Relaxed structures from a DFT study of CH3CCH adsorbed on Al/Cu-terminated θ-CuAl2(101)

They can include metastable forms and reference structures, such as a clean host or a free molecule. Learned potentials proposed many of the starting structures, and made any amorphous part.

A slab (Al48C3Cu24H4), relaxed in rev-vdW-DF2 with the first 30 atoms held:
79
Lattice="12.0884 0 0 -3.0221 11.6434 0 0 0 22.5" pbc="T T F"
Al 3.979 2.763 6
Al 10.023 2.763 6
Al 0.957 6.644 6
Al 7.001 6.644 6
Al -2.065 10.525 6
Al 3.979 10.525 6
Cu 0 1.254 6.348
Cu 6.044 1.254 6.348
Cu 3.022 5.135 6.348
Cu 9.066 5.135 6.348
Cu 0 9.016 6.348
Cu 6.044 9.016 6.348
Al 0.957 3.626 6.696
Al 7.001 3.626 6.696
Al 3.979 7.507 6.696
Al 10.023 7.507 6.696
Al 0.957 11.388 6.696
Al 7.001 11.388 6.696
Al 2.065 1.235 7.896
Al 8.11 1.235 7.896
Al -0.957 5.116 7.896
Al 5.088 5.116 7.896
Al 2.065 8.997 7.896
Al 8.11 8.997 7.896
Cu 3.022 3.607 8.244
Cu 9.066 3.607 8.244
Cu 0 7.488 8.244
Cu 6.044 7.488 8.244
Cu 3.022 11.369 8.244
Cu 9.066 11.369 8.244
Al 5.077 2.092 8.583
Al 11.111 2.076 8.582
Al 2.077 5.979 8.599
Al 8.078 5.962 8.587
Al -0.968 9.843 8.616
Al 5.056 9.833 8.604
Al 0.955 3.567 9.736
Al 7.012 11.331 9.738
Al 0.979 11.353 9.729
Al 7.017 3.561 9.753
Al 10.027 7.435 9.756
Al 4.004 7.466 9.85
Cu 2.998 2.044 10.125
Cu 9.044 2.035 10.134
Cu -0.019 5.92 10.134
Cu 9.034 9.794 10.145
Cu 6.027 5.923 10.152
Cu 3.017 9.79 10.19
Al 7.02 0.426 10.543
Al 0.943 0.507 10.481
Al 4.013 4.334 10.453
Al 10.015 4.375 10.497
Al 0.984 8.244 10.509
Al 6.888 8.303 10.587
Al 11.09 2.009 11.639
Al 2.012 5.782 11.611
Al 8.054 5.884 11.625
Al 5.027 1.961 11.651
Al -1.009 9.783 11.669
Al 4.992 9.824 11.9
Cu 2.976 0.46 11.997
Cu 9.135 0.456 12.024
Cu 6.089 4.249 12.018
Cu -0.011 4.305 12.022
Cu 9.076 8.188 12.021
Cu 2.986 8.047 12.155
Al 7.708 2.475 12.341
Al 1.659 2.553 12.325
Al -1.383 6.386 12.34
Al 7.743 10.318 12.323
Al 1.679 10.443 12.271
Al 4.614 6.186 12.361
C 4.037 9.328 13.621
C 2.677 9.549 13.721
H 5.704 8.236 14.52
H 2.177 9.308 14.676
C 4.839 8.855 14.809
H 5.25 9.738 15.331
H 4.225 8.292 15.531

A slab (Al48C3Cu24H4), relaxed in rev-vdW-DF2 with the first 30 atoms held:
79
Lattice="12.0884 0 0 -3.0221 11.6434 0 0 0 22.5" pbc="T T F"
Al 3.979 2.763 6
Al 10.023 2.763 6
Al 0.957 6.644 6
Al 7.001 6.644 6
Al -2.065 10.525 6
Al 3.979 10.525 6
Cu 0 1.254 6.348
Cu 6.044 1.254 6.348
Cu 3.022 5.135 6.348
Cu 9.066 5.135 6.348
Cu 0 9.016 6.348
Cu 6.044 9.016 6.348
Al 0.957 3.626 6.696
Al 7.001 3.626 6.696
Al 3.979 7.507 6.696
Al 10.023 7.507 6.696
Al 0.957 11.388 6.696
Al 7.001 11.388 6.696
Al 2.065 1.235 7.896
Al 8.11 1.235 7.896
Al -0.957 5.116 7.896
Al 5.088 5.116 7.896
Al 2.065 8.997 7.896
Al 8.11 8.997 7.896
Cu 3.022 3.607 8.244
Cu 9.066 3.607 8.244
Cu 0 7.488 8.244
Cu 6.044 7.488 8.244
Cu 3.022 11.369 8.244
Cu 9.066 11.369 8.244
Al 5.077 2.093 8.583
Al 11.11 2.075 8.583
Al 2.075 5.977 8.597
Al 8.078 5.963 8.586
Al -0.972 9.842 8.616
Al 5.058 9.834 8.605
Al 0.953 3.566 9.735
Al 7.013 11.331 9.738
Al 0.973 11.353 9.723
Al 7.018 3.561 9.752
Al 10.025 7.435 9.757
Al 4.005 7.461 9.836
Cu 2.997 2.045 10.124
Cu 9.042 2.034 10.135
Cu -0.019 5.919 10.132
Cu 9.031 9.794 10.147
Cu 6.028 5.924 10.153
Cu 3.018 9.789 10.187
Al 7.02 0.42 10.549
Al 0.941 0.508 10.481
Al 4.017 4.333 10.455
Al 10.017 4.375 10.496
Al 0.978 8.245 10.515
Al 6.882 8.306 10.589
Al 11.091 2.009 11.64
Al 2.016 5.777 11.604
Al 8.057 5.886 11.624
Al 5.026 1.96 11.652
Al -1.008 9.787 11.668
Al 4.991 9.823 11.926
Cu 2.975 0.461 11.997
Cu 9.135 0.454 12.025
Cu 6.088 4.25 12.018
Cu -0.01 4.305 12.022
Cu 9.078 8.19 12.022
Cu 2.981 8.04 12.128
Al 7.708 2.477 12.339
Al 1.661 2.555 12.324
Al -1.379 6.389 12.34
Al 7.737 10.312 12.33
Al 1.698 10.461 12.259
Al 4.625 6.201 12.368
C 3.979 9.28 13.575
C 2.632 9.53 13.756
H 4.526 8.819 14.42
H 0.925 8.74 14.843
C 1.905 9.207 15.037
H 1.7 10.133 15.6
H 2.494 8.535 15.683

A slab (Al48C3Cu24H4), relaxed in rev-vdW-DF2 with the first 30 atoms held:
79
Lattice="12.0884 0 0 -3.0221 11.6434 0 0 0 22.5" pbc="T T F"
Al 3.979 2.763 6
Al 10.023 2.763 6
Al 0.957 6.644 6
Al 7.001 6.644 6
Al -2.065 10.525 6
Al 3.979 10.525 6
Cu 0 1.254 6.348
Cu 6.044 1.254 6.348
Cu 3.022 5.135 6.348
Cu 9.066 5.135 6.348
Cu 0 9.016 6.348
Cu 6.044 9.016 6.348
Al 0.957 3.626 6.696
Al 7.001 3.626 6.696
Al 3.979 7.507 6.696
Al 10.023 7.507 6.696
Al 0.957 11.388 6.696
Al 7.001 11.388 6.696
Al 2.065 1.235 7.896
Al 8.11 1.235 7.896
Al -0.957 5.116 7.896
Al 5.088 5.116 7.896
Al 2.065 8.997 7.896
Al 8.11 8.997 7.896
Cu 3.022 3.607 8.244
Cu 9.066 3.607 8.244
Cu 0 7.488 8.244
Cu 6.044 7.488 8.244
Cu 3.022 11.369 8.244
Cu 9.066 11.369 8.244
Al 5.084 2.1 8.59
Al 11.097 2.078 8.588
Al 2.028 5.962 8.573
Al 8.086 5.956 8.594
Al -0.981 9.847 8.581
Al 5.06 9.831 8.572
Al 0.954 3.559 9.747
Al 3.977 7.443 9.721
Al 10.037 7.449 9.733
Al 7.013 11.301 9.716
Al 7.021 3.601 9.8
Al 0.958 11.333 9.751
Cu 2.98 2.034 10.128
Cu 9.053 2.039 10.15
Cu -0.022 5.91 10.13
Cu 2.995 9.795 10.143
Cu 9.046 9.784 10.133
Cu 6.046 5.903 10.195
Al 7.025 0.427 10.504
Al 0.945 0.482 10.496
Al 3.969 4.367 10.519
Al 9.955 4.418 10.532
Al 0.936 8.261 10.493
Al 7.038 8.174 10.552
Al 4.994 1.934 11.592
Al 11.073 1.977 11.647
Al 1.992 5.887 11.636
Al 5.048 9.685 11.631
Al -1.016 9.761 11.655
Al 8.073 5.892 11.874
Cu 9.119 0.329 11.967
Cu 3.001 0.414 12.026
Cu -0.001 4.293 12.013
Cu 2.978 8.206 12.027
Cu 9.124 8.186 12.023
Cu 5.887 4.275 12.133
Al 7.752 2.386 12.23
Al 1.634 2.498 12.337
Al -1.282 6.453 12.309
Al 4.627 6.472 12.271
Al 7.731 10.235 12.338
Al 1.636 10.291 12.342
C 7.409 5.021 13.572
C 7.262 3.644 13.666
H 6.758 6.893 14.499
H 6.862 3.232 14.61
C 7.141 5.897 14.775
H 8.096 6.071 15.302
H 6.44 5.429 15.487
